Computed values

Formula & Symmetry & Functional & Mean separation ⟨d⟩ between potassium and its 18 closest neighbors [angstrom] \\
\hline
KAg₃Se₂ & C2/m & PBEsol & 3.780 \\